Simulation summary

tetragonal Li₄Au₃Sb (I4/mmm) by HSE06 -> N(E) within ~0.2 eV of E_F 0.167 states/eV per atom, second-order elastic constant C11 101.7 GPa, second-order elastic constant C12 37.25 GPa, second-order elastic constant C13 36.97 GPa, second-order elastic constant C33 71.88 GPa, second-order elastic constant C44 42.26 GPa
Pb3ZnSnS5 (R3m) by PBEsol -> N(E) within ~0.2 eV of E_F 0.027 states/eV per atom
trigonal Fe₂Co₃ (P3m1), ε_[0001] = -1%, uniaxial by TASK -> N(E) within ~0.2 eV of E_F 0.966 states/eV per atom, spin polarisation in the vicinity of the Fermi level -76.65 %, largest local magnetic moment (spin contribution) 2.802 Bohr magnetons
monoclinic Ni₄AuIn (C2/m), under 5 GPa by PBEsol -> N(E) within ~0.2 eV of E_F 1.168 states/eV per atom
orthorhombic InMoN₂ (Pmm2) by HSE06 -> N(E) within ~0.2 eV of E_F 0.305 states/eV per atom, avg. Fermi velocity v_F 5.953 10⁵ m/s
Nb2SnS6 (C2/m) by r²SCAN+rVV10 -> N(E) within ~0.2 eV of E_F 0.431 states/eV per atom
FeSi-type CrSi, biaxially strained by +1.5% in the (110) plane by r2SCAN (remark: doubtful: the average over energy may be far from the value at the Fermi level itself, and can even change the other way) -> N(E) within ~0.2 eV of E_F 1.001 states/eV per atom
cubic NbPt₃ (Pm-3m), uniaxial strain ∥ [001]: +1.5%, transverse dimensions constant by AM05 -> N(E) within ~0.2 eV of E_F 1.414 states/eV per atom, avg. Fermi velocity v_F 2.415 10⁵ m/s